According to DFT (PBEsol), the Al2Si2O7(001) surface (#15) (t_film = 4.4 Å) has an E_vac − E_CBM of 2.5 eV.

According to DFT-LDA, an ultrathin sheet of Pt3SSe5 (remark: doubtful) has an E_vac − E_CBM of 4.5 eV.

At the DFT (PBEsol) level, the (0001) surface of InGaO3 (R-3) (4.7 Å film) shows an E_vac − E_CBM of 4.0 eV.

According to r2SCAN meta-GGA, the CsRbO2(100) surface (#44) (t_film = 8.4 Å) has an E_vac − E_CBM of 0.6 eV.

At the DFT (PBE) level, the α-sodium metavanadate(001) surface (t_film = 5.5 Å) shows an E_vac − E_CBM of 3.8 eV.

At the DFT (PBEsol) level, the (110) surface of chalcopyrite MgSiN2 (I-42d) (8.1 Å film) shows an E_vac − E_CBM of 2.8 eV.

At the DFT (PBEsol) level, the VSnO4(100) surface (#65) (t_film = 13.0 Å) shows an E_vac − E_CBM of 6.3 eV.

According to DFT (PBEsol), a sheet of InS (P63/mmc) (2 layers) has an E_vac − E_CBM of 4.8 eV.

At the HSE06@PBE level, a sheet of SnGeSe2 (Pmc21) (1 layer) (remark: doubtful) shows an E_vac − E_CBM of 3.1 eV.

At the r2SCAN meta-GGA level, the zinc-blende boron phosphide(110) surface (#216) (t_film = 9.6 Å) shows an E_vac − E_CBM of 5.0 eV.

According to HSE06@PBE, an ultrathin sheet of orthorhombic antimony triselenide (1L) has an E_vac − E_CBM of 4.2 eV. As measured, Sb2Se3 (Pnma) has an electron affinity of 4.15 eV.

According to DFT (PBEsol), a sheet of Ga4Se3S has an E_vac − E_CBM of 3.8 eV.

According to HSEsol, an ultrathin sheet of SnGeNBr has an E_vac − E_CBM of 4.4 eV.

At the DFT (PBE) level, the (010) surface of YScInN3 (Imm2) (7.1 Å film) shows an E_vac − E_CBM of 2.7 eV.

According to DFT-LDA, the (11-20) surface of PbSiGe2 (P3m1) (4.2 Å film) has an E_vac − E_CBM of 4.6 eV.

At the r2SCAN+rVV10 level, the GaAlN2(11-20) surface (#156) (t_film = 6.3 Å) shows an E_vac − E_CBM of 3.6 eV.